r2SCAN+rVV10 gives a surface Mo atom (bonded to O and 10 Mo, and to N of the adsorbate; 1.1 Å below the adsorbate-free surface's top heavy atom) beside the adsorbed product of the step NH3 → NH2* + H* (NH3 dissociates at a bond to H) on Mo(110) surface with a 1/2 ML (2×1) oxygen overlayer in threefold sites (surface concentration Γ = 0.89 nm⁻²) (remark: the product may have lower forms) a d_Mo-O of 2.09 angstrom, a smallest bonded Mo–Mo distance of 2.60 angstrom, a length of the longest molybdenum–molybdenum bond of 3.23 angstrom and a bond length between surface Mo and adsorbate N of 2.16 angstrom.